crystal	system	method	remark	result
HfO2 in the tetragonal P42/nmc structure with Al replacing 6.25% of the cations, charge-balanced by vacancies on 1.56% of the O sites	in-plane lattice fixed to the polar phase's (001) plane at -1% biaxial strain, most stable orientation of this phase, one Hf30Al2O63 special quasirandom structure	HSE06 on r2SCAN+rVV10 geometries	not checked against measurements; the tetragonal cell is distorted, and is tetragonal only on average	calculated band gap (counting any defect levels) 5.87 eV
planar-constrained hexagonal h-AlN with 50% of the cations replaced by Y	fully relaxed, single Al24Y24N48 SQS	HSE06 on r2SCAN+rVV10 geometries	this method missed its lab check	calculated band gap (counting any defect levels) 2.22 eV
polar orthorhombic (Pca21) Hf0.5Zr0.5O2 with Ca on 6.25% of the cation sites and compensating vacancies on 3.12% of the O sites	(001) film at 0% biaxial strain, one quasi-random Hf15Zr15Ca2O62 cell	DFT-PBEsol	not checked against measurements	calculated band gap (counting any defect levels) 3.55 eV
wurtzite GaN with Zn on 8.33% of the cation sites and Ge on 8.33% of the cation sites	stress-free, one quasi-random Ga40Zn4Ge4N48 cell	DFT (r2SCAN)	the same calculation in HSE06 missed its lab check	calculated band gap (counting any defect levels) 1.73 eV
w-AlN:Sc with Sc at 41.7% of cation sites	ε = +3% (biaxial), (0001) film, Al28Sc20N48 SQS supercell, collective wurtzite-to-wurtzite inversion via the layered-hexagonal geometry	HSE06 on r2SCAN+rVV10 geometries	-	calculated band gap (at the transition state) 2.39 eV
polar orthorhombic (Pca21) ZrO2	(001) film at -2% biaxial strain	DFT (LDA)	not checked against measurements	calculated band gap 3.86 eV
Al-doped monoclinic HfO2 (P21/c) with 6.25% of cation sites doped, charge-compensating O vacancies on 1.56% of O sites and uncompensated O vacancies on a further 3.12%	fully relaxed, single Hf30Al2O61 SQS	hybrid DFT (HSE06)	not checked against measurements	calculated band gap (counting any defect levels) 2.02 eV
polar orthorhombic (Pca21) HfO2 with Ti on 6.25% of the cation sites	(001) growth plane, +1% biaxial strain, disorder represented by a single quasi-random Hf30Ti2O64 supercell	DFT (r2SCAN)	not checked against measurements	calculated band gap (counting any defect levels) 3.40 eV
SrSnO3 perovskite	(111)-oriented film under +2% biaxial strain, space group P21/c	HSE06 on r2SCAN+rVV10 geometries	not checked against measurements	calculated band gap 3.31 eV
rutile cell of 8 TiO2 formula units with 2 Ti replaced with Y and 1 O atom removed	zero-stress geometry, most favorable configuration found, SG Imm2	DD-PBE0 on r2SCAN+rVV10 geometries	not checked against measurements	calculated band gap 4.26 eV
P21/c monoclinic phase of HfO2 with In dopants at 6.25% of cation sites and charge-neutralizing O vacancies at 1.56% of sites	in-plane lattice fixed to the polar phase's (111) plane at 0% biaxial strain, most stable orientation of this phase, one Hf30In2O63 special quasirandom structure	r2SCAN+rVV10	not checked against measurements; the monoclinic phase is strongly distorted	calculated band gap (counting any defect levels) 3.98 eV
an α-In2Se3-type monolayer of Ga2Se3	at -2% biaxial strain, relaxed from a polar start, fourfold metal below and sixfold above	HSE06 on r2SCAN+rVV10 geometries	not checked against measurements	calculated band gap 1.83 eV
t-Hf0.5Zr0.5O2 (P42/nmc)	in-plane lattice fixed to the polar phase's (011) plane at -1% biaxial strain, most stable orientation of this phase, one Hf16Zr16O64 special quasirandom structure	HSE06 on r2SCAN+rVV10 geometries	not checked against measurements	calculated band gap 5.92 eV
polar orthorhombic (Pca21) ZrO2 with Ga on 3.12% of the cation sites and F on 1.56% of the anion sites	mechanically free, single SQS configuration Zr31GaO63F, uniform polarization flip, spacer layers turn polar and polar layers turn into spacers	HSE06 on r2SCAN+rVV10 geometries	the band's highest image may be no saddle; another path to the same state is lower	calculated band gap (at the transition state) 6.07 eV
polar orthorhombic (Pca21) ZrO2 with Gd on 3.12% of the cation sites and Nb on 3.12% of the cation sites	mechanically free, single SQS configuration Zr30GdNbO64, uniform polarization flip, spacer layers turn polar and polar layers turn into spacers	HSE06 on r2SCAN+rVV10 geometries	the band's highest image may be no saddle; another path to the same state is lower; 4f levels left out	calculated band gap (at the transition state) 5.19 eV
monoclinic (P21/c) HfO2 with Gd on 6.25% of the cation sites, Ce on 3.12% of the cation sites and compensating vacancies on 1.56% of the O sites	stress-free, one quasi-random Hf29Gd2CeO63 cell	hybrid DFT (HSE06)	not checked against measurements; 4f levels left out	calculated band gap (counting any defect levels) 3.74 eV
wurtzite GaN with charge-compensating vacancies on 2.08% of cation sites and 2.08% of N sites	unstrained Ga47N47 supercell	r2SCAN+rVV10	the same calculation in HSE06 missed its lab check	calculated band gap (counting any defect levels) 0.82 eV
rock salt Ga0.75Sc0.25N with Gd on 8.33% of the cation sites	stress-free, one quasi-random Ga32Sc12Gd4N48 cell	DFT-PBEsol	the same calculation in HSE06 missed its lab check; 4f levels left out	calculated band gap (counting any defect levels) 1.36 eV
HfO2:Mg (Pca2₁, 3.12% cation-site substitution, 1.56% of O sites vacant for charge balance)	ε = -1% (biaxial), (111) film, Hf31MgO63 SQS supercell, uniform P reversal, oxygen moving across the cation planes via a Pbcm structure	HSE06 on r2SCAN+rVV10 geometries	-	calculated band gap (at the transition state) 5.10 eV
ZrO2:Y (Pca2₁, 6.25% cation-site substitution, 1.56% of O sites vacant for charge balance)	(001) growth plane, +2% biaxial strain, disorder represented by a single quasi-random Zr30Y2O63 supercell	DFT-PBEsol	not checked against measurements	calculated band gap (counting any defect levels) 3.34 eV
anatase TiO2 with 1 N for O and 1 F for O in 8 formula units	lowest arrangement found, stress-free, space group Cmm2	DD-PBE0 on r2SCAN+rVV10 geometries	not checked against measurements	calculated band gap 2.72 eV
Hf0.5Zr0.5O2 in the tetragonal P42/nmc structure with Ga replacing 6.25% of the cations, charge-balanced by vacancies on 1.56% of the O sites	fully relaxed, single Hf15Zr15Ga2O63 SQS	HSE06 on r2SCAN+rVV10 geometries	not checked against measurements	calculated band gap (counting any defect levels) 5.81 eV
wurtzite Al0.67Sc0.33N with Y on 2.08% of the cation sites	stress-free, one quasi-random Al31Sc16YN48 cell, uniform polarization reversal through the layered hexagonal structure	HSE06 on r2SCAN+rVV10 geometries	-	calculated band gap (at the transition state) 2.76 eV
antipolar orthorhombic Pbca ZrO2 with a titanium cation fraction of 6.25%	in-plane lattice fixed to the polar phase's (111) plane at -2% biaxial strain, most stable orientation of this phase, one Zr30Ti2O64 special quasirandom structure	HSE06 on r2SCAN+rVV10 geometries	not checked against measurements	calculated band gap (counting any defect levels) 4.73 eV